First-principles data

crystal	system	functional	remark	r_max(C–O), adsorbate-internal bonds [angstrom]	r(Al–H) within the adsorbate [angstrom]
AlH2(acac) adsorbed on Al-terminated Ni2Al3(10-11)	acac: acetylacetonate	rev-vdW-DF2	a bond is so stretched that an adsorbate may be little more than its pieces	1.49	1.59